r2SCAN+rVV10 run on Rb3Tm2PuS6 in C2/m finished: volume = 27 Å³/atom
r2SCAN meta-GGA run on Tl2ScInF6 in R-3 finished: volume = 19 Å³/atom